Calculated properties

orthorhombic NaV₂O₅ (Pmn2₁) was studied in r²SCAN+U, where its hole effective mass along a equals 3.2 mₑ and its hole effective mass along the c axis equals 12 mₑ.

tetragonal CuMoSbO₆ (P4₂nm) was studied in r²SCAN+U, where its valence-band hole effective mass within the ab plane equals 5.2 mₑ and its hole effective mass along the c axis equals 12 mₑ.

monoclinic LiCrGe₂O₆ (C2/c) was studied in r²SCAN+U, where its b-axis hole effective mass equals 3.7 mₑ, its effective mass of holes at 2° to the c-axis equals 11 mₑ and its m* of holes at 2° from the normal to (100) equals 35 mₑ.

Within r²SCAN+rVV10, triclinic C₂₀H₂₆N₁₀O₁₄ (P1̄) is found to have an effective hole mass along a direction 3° from the a axis of 1.8 mₑ and a hole effective mass m_h* at 15° from the b* axis of 12 mₑ.

tetragonal Na₅YMo₄O₁₆ (I4₁/a) was studied in r2SCAN, where its valence-band hole effective mass within the ab plane equals 12 mₑ and its hole effective mass along the c axis equals 13 mₑ.

Within r²SCAN+rVV10, TlSrSeCl (R3m) is found to have a valence-band hole effective mass within the ab plane of 1.8 mₑ and a hole effective mass along the c axis of 0.62 mₑ.

Within r²SCAN+rVV10, triclinic C₁₈H₁₆S₂ (P1̄) is found to have an effective hole mass along a direction 10° from the a axis of 6.9 mₑ, a hole effective mass m_h* at 5° to the [111] axis of 16 mₑ and a hole effective mass m_h* at 6° to the [011̄] axis of 18 mₑ.

RbEuBi (P4/nmm) was studied in r²SCAN+rVV10, where its valence-band hole effective mass within the ab plane equals 33 mₑ.

orthorhombic BaLaCuSe₃ (Pnma) was studied in r²SCAN+rVV10, where its hole effective mass along the c axis equals 0.69 mₑ, its hole effective mass along a equals 1.5 mₑ and its b-axis hole effective mass equals 1.7 mₑ.

rhombohedral Ba₃Ir₂O₉ (R3̄c) was studied in r2SCAN, where its valence-band hole effective mass within the ab plane equals 16 mₑ and its hole effective mass along the c axis equals 1.8 mₑ.

Experiment gives ZnSe (phase not stated) a hole mass of 0.6 m_e (300 K, zincblende and wurtzite not distinguished). Experiment gives ZnSe (zincblende, F-43m) a hole mass of 0.6 m_e. hexagonal ZnSe (P6₃mc) was studied in r2SCAN, where its valence-band hole effective mass within the ab plane equals 0.98 mₑ and its hole effective mass along the c axis equals 1.3 mₑ.

monoclinic NaCeScCl₆ (C2/c) was studied in r²SCAN+U, where its b-axis hole effective mass equals 4.4 mₑ and its effective hole mass along a direction 12° from the a axis equals 12 mₑ.

monoclinic C₁₂H₆O₄S₄ (P2₁/c) was studied in r²SCAN+rVV10, where its b-axis hole effective mass equals 0.81 mₑ, its m* of holes at 6° from the normal to (001) equals 1.1 mₑ and its effective hole mass along a direction 6° from the a axis equals 11 mₑ.

Within r2SCAN, YAcUO6 (P-31c) is found to have a valence-band hole effective mass within the ab plane of 9.4 mₑ and a hole effective mass along the c axis of 1.7 mₑ.

Within r²SCAN+rVV10, monoclinic Rb₃ThCl₇ (Cm) is found to have a m* of holes at 4° from the normal to (001) of 1.7 mₑ and a b-axis hole effective mass of 8.6 mₑ.

Within r²SCAN+U, monoclinic Y₂MnCrO₆ (P2₁/c) is found to have a b-axis hole effective mass of 1.8 mₑ and a hole effective mass along the c axis of 2.3 mₑ.